Calculated properties

AM05 predicts that a neutral La monovacancy in CaLaPTe in R3m, No. 160 (28 atoms/cell) (remark: doubtful: the moment doesn't fit the electron count, so bands are partly filled on this k-mesh) has a net spin moment of the cell of 2.066 μB and a largest spin moment on one atom of 0.184 μB.
HSE06 hybrid DFT gives a Ge substitutional on Bi (site 1 of 2) in Bi<sub>4</sub>V<sub>2</sub>O<sub>11</sub> in P-1, No. 2 (1/8 substitution) a calculated widest gap near the Fermi level of 2.406 eV, a calculated gap between filled and empty levels of 2.406 eV, a net spin moment of the cell of 1 μB and a largest spin moment on one atom of 0.757 μB.
DFT (PBEsol) predicts that a neutral N monovacancy (next to 4 V and 2 Zr) in HfZr<sub>3</sub>VN<sub>5</sub> in I4mm, No. 107 (50 atoms/cell) (remark: not the ground state) has a density of states within about 0.4 eV of the Fermi level of 0.431 states/eV per atom, a spin polarisation near the Fermi level of 5.35 %, a net spin moment of the cell of 0.532 μB and a largest spin moment on one atom of 0.969 μB.
r2SCAN+rVV10 predicts that a Rb substitutional on Ba (12-fold site) in Ba<sub>3</sub>SrTa<sub>2</sub>O<sub>9</sub> in P-3m1, No. 164 (x_Rb = 16.7%) has a net spin moment of the cell of 0.997 μB and a largest spin moment on one atom of 0.099 μB.
DFT (PBEsol) gives dichromium carbide in I4/mcm, No. 140 a volume of 8.7 Å³/atom.
DD-RSH-CAM predicts that a Ru substitutional on Ta in trirutile zinc tantalate (1/8 substitution) has a calculated widest gap near the Fermi level of 3.656 eV, a calculated gap between filled and empty levels of 3.656 eV, a net spin moment of the cell of 3 μB and a largest spin moment on one atom of 2.023 μB. In the lab, undoped ZnTa2O6 (Pbcn) shows a band gap of 4.36 eV.
HSE06 hybrid DFT predicts that the (0 0 1) surface of IrPt in I4<sub>1</sub>/amd, No. 141 (3.9 Å thick film) has a work function of 5.92 eV.
r2SCAN+rVV10 gives a Ga substitutional on Mg (site 2 of 2) in Mg<sub>2</sub>ZnWO<sub>6</sub> in R3, No. 146 (1/8 substitution) a net spin moment of the cell of 1 μB and a largest spin moment on one atom of 0.163 μB.
HSE06 hybrid DFT predicts that a B substitutional on C (site 4 of 4) in Hf<sub>2</sub>Ta<sub>5</sub>C<sub>7</sub> in R-3m, No. 166 (x_B = 14.3%) has a density of states within about 0.4 eV of the Fermi level of 0.218 states/eV per atom.
rMS-RPBEl predicts that a thin film exposing the (10-10) face of LaPtPdIn (thickness ~8 Å, Lu replacing the outermost La atoms) has a calculated band gap of 0.00 eV.
r2SCAN meta-GGA predicts that Sc substituting for W in WAs2 in C2/m (1 in 12) has a lattice constant a of 9.141 Å, a lattice constant b of 3.364 Å, a lattice constant c of 7.718 Å, a mean distance from the doped site to its 11 nearest neighbours of 2.860 Å and a change in volume per atom of 1.210 %.
PET-OMAD-S (machine-learned potential) gives Ge substituting for Tl in Sr2TlSbO6 in R-3 (1 in 4) a substitution energy of -2.38 eV.
r2SCAN-L predicts that Ta3Ti2V2C7 in R-3m (remark: doubtful: it includes the strain energy of another functional's geometry) has a formation energy of -0.74 eV/atom.
DFT (PBEsol) gives a neutral Ni monovacancy in Co<sub>2</sub>NiCu<sub>5</sub> in Pmm2, No. 25 (relative to the pure elements, supercell of 32 atoms) a formation energy of 1.31 eV.
r2SCAN meta-GGA predicts that NbWO<sub>4</sub> in I4<sub>1</sub>md, No. 109 has a density of states within about 0.4 eV of the Fermi level of 0.318 states/eV per atom.
mTASK predicts that the (11-20) surface of InAl<sub>3</sub>PAs<sub>3</sub> in R3m, No. 160 (10.1 Å thick film) has a calculated band gap of 1.89 eV.
HSE06 hybrid DFT predicts that a thin film exposing the (100) face of CaInN (approximately 11 Å thick, indexed in the unit cell of the ordered structure) has a density of states within about 0.2 eV of the Fermi level of 0.111 states/eV per atom.
HSE06 hybrid DFT predicts that neutral H in an interstitial position in Na<sub>2</sub>CaSnBr<sub>6</sub> in R3, No. 146 (relative to the pure elements, supercell of 30 atoms) (remark: doubtful: it includes the strain energy of another functional's geometry) has a formation energy of 2.08 eV.
HSE03+SOC gives Ag<sub>2</sub>Al<sub>3</sub> in P-3m1, No. 164 a calculated band gap of 0.00 eV.
rev-vdW-DF2 gives IrPb<sub>4</sub> in P4/nbm, No. 125 a density of states within about 0.4 eV of the Fermi level of 0.501 states/eV per atom.
r2SCAN meta-GGA predicts that a neutral B monovacancy (next to 1 As, 2 P and 1 Sb) in B<sub>4</sub>PAs<sub>2</sub>Sb in Cm, No. 8 (relative to the pure elements, supercell of 48 atoms) has a formation energy of 2.39 eV.
PET-OMAD-S (machine-learned potential) gives a neutral Pt vacancy in NbPtCu in P-6m2 (36-atom cell, from the pure elements) a formation energy of 2.23 eV.
r2SCAN meta-GGA predicts that the (11-20) surface of RbGeSbBr6 in P312 (10.8 Å film) has a calculated band gap of 2.52 eV.
DFT (PBEsol) predicts that the (0 0 1) surface of Ni<sub>2</sub>Cu<sub>13</sub> in P-1, No. 2 (13.9 Å thick film) has a surface energy of 2.34 J/m2.